Computed values

rhombohedral Bi2GeTe4(0001) with a tetragonal SnO(001) overlayer
functional: r2SCAN+rVV10
W_sep: 0.283 J/m2
minimum distance across the interface d_min: 3.98 angstrom
potential step due to the interface dipole: -0.247 eV